DFT results

| Formula | Theory | Energy of the triplet relative to the singlet [kJ/mol] |
|---|---|---|
| gaseous Ru(OOH)Cl3 | PW6B95-D3(BJ)//ωB97X-D3(BJ) | 15.9 |